Computed values

crystal; space group; system; functional; result
Cu2MgIn2S5; C2221; neutral Cu vacancy, Cu-rich; DFT (r2SCAN); formation energy E_f 0.81 eV
Cd4ZnS5; I-4; -; NEVPT2; "Co²⁺ ⁴A_2 → ⁴T_1(F) transition energy 0.733 eV; energy of the ⁴T_1(⁴P) absorption band of Co²⁺ 2.29 eV"
monoclinic Cu2ZnSiTe2S2; C2; neutral tellurium vacancy defect (Vac_Te), in the tellurium-rich limit; DFT (r2SCAN); formation energy E_f 2.18 eV
rhombohedral thallium bismuth diselenide (TlBiSe2); R-3m; -; hybrid DFT (HSE06); "computed smallest direct gap 0.60 eV; computed SOC-corrected band gap 0.00 eV"
triclinic Sb17S27; P1; -; DFT (r2SCAN); "modulus of elasticity in shear 10 GPa; E 24 GPa"
orthorhombic BaYCuS3; Cmcm; -; hybrid DFT (HSE06); "computed smallest direct gap 2.37 eV; computed SOC-corrected band gap 2.11 eV"
Cd2GeSiAs4; I-4; (110) surface; band alignment in G0W0 (on r2SCAN's bands); "IP (G0W0) 5.66 eV; depth of the G0W0 conduction band minimum below the vacuum level at the most stable surface 4.64 eV"
orthorhombic lithium orthozirconate (Li4ZrO4); Cmcm; interstitial hydrogen atom (H_i); the study of a defect in HSE06 (on r2SCAN+rVV10's structures); "HSE06 defect acceptor level above the VBM 3.94 eV; depth of the deepest CTL from the closest band edge (HSE06 hybrid functional) 2.21 eV; interstitial H donor level below the CBM (HSE06) 2.21 eV"